First-principles data

| Crystal | System | Method | Remark | Local density of states at the Fermi energy in cation plane 13 [per eV per cation] | Local density of states at the Fermi energy in cation plane 14 [per eV per cation] | Local density of states at the Fermi energy in cation plane 15 [per eV per cation] | Local density of states at the Fermi energy in cation plane 16 [per eV per cation] |
|---|---|---|---|---|---|---|---|
| tetragonal (P4mm) PbTiO3(001) sandwiched between short-circuited Ag(001) electrodes | film 16 cation planes thick, TiO2/PbO terminations (bottom/top), fcc Ag strained to the film, abrupt interfaces and a single domain, P pointing up, reached by spontaneous polarization reversal from down, plane 1 next to the bottom interface | r²SCAN+rVV10 | not checked against measurements; the electrode is strained by up to 5.0% | 0.0029 | 0.017 | 0.059 | 0.32 |